Calculated properties

TaRh3 (P63/mmc) by DFT (r2SCAN) → lattice parameter a 5.498 Å, cell length c 4.407 Å, volumetric mass density 14.09 g/cm3, mean nearest-neighbor separation 2.709 Å, Rh–neighbour distance averaged over the 12 closest atoms 2.730 Å
Ga2Zn5La(010) slab (Immm, No. 71), 14.1-Å-thick slab by HSE12s → density of states within about 0.2 eV of the Fermi energy 0.261 states/eV per atom
MgCd3Se4 (P3m1), Sb substituting for Se (site 1 of 4), 1 in 16 by hybrid DFT (HSE06) (remark: doubtful: a missing or small moment may come from starting with too little spin, or none) → calculated widest band gap in the vicinity of the Fermi level 1.072 eV, net spin magnetization integrated over the cell 0.000 μ_B, maximum local spin moment 0.000 μ_B
InNi3(0001) slab (P6_3/mmc, No. 194), 10.4-Å-thick slab by hybrid DFT (HSE06) → density of states within about 0.2 eV of the Fermi energy 0.240 states/eV per atom, spin polarization near E_F -8.86 %, maximum local spin moment 0.921 μ_B
A15 SnTa3 by hybrid DFT (HSE06) → density of states within about 0.4 eV of the Fermi energy 0.737 states/eV per atom
ordered W0.75Mo0.25S2 (Pm, No. 6), ultrathin sheet, number of layers: 2 by HSEsol (remark: doubtful) → ionization potential 5.8 eV
monoclinic silver carbonate, Lu substitutional on Ag, 25% Lu substitution by DFT (r2SCAN) → lattice parameter a 3.472 Å, b-axis length 10.23 Å, cell length c 4.818 Å, mean dopant–neighbour distance over the 3 closest atoms 2.235 Å, relative variation of the volume per atom 10.31 %
Ni4ScMg (F-43m, No. 216) by N12-SX → density of states within about 0.4 eV of the Fermi energy 0.439 states/eV per atom